First-principles data

## Im-3m Li(110) on Fm-3m LaMg3(110)
r2SCAN+rVV10 results
interface separation energy: 1.28 J/m2
closest atomic contact across the interface: 2.88 Å
contact potential difference: -0.373 eV

## Fm-3m Pt(110) on Pnma YCuS2(001), fit 2
r2SCAN+rVV10 results
remark: this method failed a lab check: work of separation
interface separation energy: 1.58 J/m2

## Nb₃B₄ (001) [Immm] on top of AlN (101̄0) [P6₃mc]
r2SCAN+rVV10 results
remark: this method failed a lab check: work of separation
interface separation energy: 2.82 J/m2

## SrNb₂O₆ (011) [P2₁/c] on top of Ge (100) [Fd3̄m], lattice match 2
r2SCAN+rVV10 results
interface separation energy: 1.06 J/m2
closest atomic contact across the interface: 1.82 Å
interface dipole: -1.41 eV

## Zn (101̄0) [P6₃/mmc] on top of HfO₂ (110) [Pca2₁]
r2SCAN+rVV10 results
remark: this method failed a lab check: work of separation
interface separation energy: 1.17 J/m2

## LaTaO₄ (100) [P2₁/c] on top of YScO₃ (001) [Pnma], lattice match 2
r2SCAN+rVV10 results
interface separation energy: 1.68 J/m2
closest atomic contact across the interface: 2.26 Å
interface dipole: -0.673 eV

## Al (111) [Fm3̄m] on top of Th₃P₄ (110) [I4̄3d], lattice match 3
r2SCAN+rVV10 results
remark: this method failed a lab check: work of separation
interface separation energy: 1.47 J/m2

## SrSiO₃ (101̄) [C2/c] on top of Cd₂GeAs₄ (100) [Pnma]
r2SCAN+rVV10 results
interface separation energy: 0.636 J/m2
closest atomic contact across the interface: 1.89 Å
interface dipole: -0.910 eV

## Ti₂C (111) [Fd3̄m] on top of YPt₂ (111) [Fd3̄m]
r2SCAN+rVV10 results
interface separation energy: 4.92 J/m2
closest atomic contact across the interface: 2.60 Å
contact potential difference: -0.212 eV

## Cmcm CrB(010) on Fm-3m LaTe(100), fit 2
r2SCAN+rVV10 results
interface separation energy: 2.27 J/m2
closest atomic contact across the interface: 2.29 Å
contact potential difference: 1.56 eV

## Al-terminated Ti₂AlN (0001)–Ag (111) interface
r2SCAN+rVV10 results
work of interfacial separation per unit area: 2.40 J/m2
work of adhesion W_ad (at most 2γ_metal): 2.40 J/m2
Young's contact angle: 20.1 deg
interlayer distance at the interface: 2.24 Å

## I4/mcm Mo2B(211) on Fm-3m TiN(100)
r2SCAN+rVV10 results
interface separation energy: 2.65 J/m2
closest atomic contact across the interface: 1.51 Å
contact potential difference: 1.86 eV

## Pd₃S (111) [Cmcm] on top of Au (111) [Fm3̄m]
r2SCAN+rVV10 results
interface separation energy: 2.70 J/m2
closest atomic contact across the interface: 2.67 Å
contact potential difference: -0.579 eV

## TbZn (111) [Pm3̄m] on top of CoSi₂ (111) [Fm3̄m]
r2SCAN+rVV10 results
interface separation energy: 2.97 J/m2
closest atomic contact across the interface: 2.39 Å
contact potential difference: -1.44 eV

## SrF₂ (111)–Al (111) interface
r2SCAN+rVV10 results
remark: this method failed a lab check: a work of adhesion's change between two substrates
work of interfacial separation per unit area: 0.390 J/m2
work of adhesion W_ad (at most 2γ_metal): 0.390 J/m2
Young's contact angle: 128 deg

## RbF (100) [Fm3̄m] on top of MoSe₂ (0001) [P6₃/mmc]
r2SCAN+rVV10 results
interface separation energy: 0.245 J/m2
closest atomic contact across the interface: 3.57 Å
interface dipole: -0.616 eV

## Hf₂Te (001) [C2/m] on top of WSi₂ (001) [I4/mmm]
r2SCAN+rVV10 results
interface separation energy: 1.70 J/m2
closest atomic contact across the interface: 2.58 Å
contact potential difference: -1.14 eV

## SrBi₂Ta₂O₉ (100) [Cmc2₁] on top of Bi₂TeO₆ (010) [Cmce]
r2SCAN+rVV10 results
interface separation energy: 2.84 J/m2
closest atomic contact across the interface: 2.30 Å
interface dipole: 0.366 eV

## BaTe₃ (100) [P4̄2₁m] on top of CaF₂ (111) [Fm3̄m]
r2SCAN+rVV10 results
interface separation energy: 0.161 J/m2
closest atomic contact across the interface: 2.88 Å
interface dipole: 0.0336 eV

## Rh (111) [Fm3̄m] on top of AlO₂H (100) [Pnma]
r2SCAN+rVV10 results
remark: this method failed a lab check: work of separation
interface separation energy: 0.597 J/m2

## LuVO₄ (100) [I4₁/amd] on top of Ag₂GeS₃ (100) [Cmc2₁]
r2SCAN+rVV10 results
interface separation energy: 0.309 J/m2
closest atomic contact across the interface: 2.51 Å
interface dipole: -0.191 eV

## ZrO₂ (111) [P2₁/c] on top of AgYTe₂ (100) [P4̄2₁m]
r2SCAN+rVV10 results
interface separation energy: 0.672 J/m2
closest atomic contact across the interface: 2.14 Å
interface dipole: -1.29 eV

## LaOS (110) [Cmce] on top of SrS (100) [Fm3̄m], lattice match 2
r2SCAN+rVV10 results
interface separation energy: 0.553 J/m2
closest atomic contact across the interface: 2.50 Å
interface dipole: -0.537 eV

## I41/amd HfSiO4(110) on P63/mmc BaAgP(10-10)
r2SCAN+rVV10 results
interface separation energy: 0.423 J/m2
closest atomic contact across the interface: 2.30 Å
interface dipole: 0.602 eV